According to optB88-vdW//r2SCAN+rVV10, Mo(C6H6)2 adsorbed on methylated a-SiO2 (SiOCH model) with 2.8 Si-CH3 and 1.4 OH per nm² (surface cell area 1.45 nm²) (remark: not checked against measurements; a structure isn't fully relaxed; one patch of a glass that a learned potential made; the slab may have a lower form) has a molecular adsorption energy (negative if bound) of -0.88 eV.